DFT results

M-phase (P21/c) HfO₂ (001) film with 6 layers of metal ions and vacuum on both sides, 2 × 1 lateral supercell, no passivation, Ba_Hf ×1 and V_O ×1 per 53 Å² cell, dopants in the outermost cation plane | LDA on r²SCAN+rVV10 geometries (remark: not checked against measurements; includes a lasting rearrangement of the host) | solution energy (taking up rock-salt BaO and giving off monoclinic HfO2): -2.161 eV per Ba | change on doping in the vacuum-level step (face near the dopants minus far face): -1.78 eV